Simulation summary

compound, space group, case, theory, energy position of the topmost occupied 4f state from r²SCAN+U [eV], position of the lowest unoccupied 4f level (r2SCAN+U) [eV]
As7 Ba3 Cd4 Ce1 Li1 Mg1, "R3m, #160", "U: 5, valence: 3", "r2SCAN+U, with Ce³⁺ and U = 5 eV", -2.2, 3.5
Dy4 Ge1 Mg2 O12 Zr1, "P-1, #2", "U: 5, valence: 3", "r2SCAN+U, with Dy³⁺ and U = 5 eV", -1.4, 4.9